DFT results

According to PET-OMAD-S+D3(BJ) (machine-learned potential), Al4Se5S (space group No. 1) has a S-wave velocity of the polycrystalline material of 2.534 km/s and a ΘD (elastic) of 295.8 K.
At the DFT-r2SCAN level, YZn2Ga2 (space group I4/mmm) shows an enthalpy of formation of -0.48 eV atom⁻¹.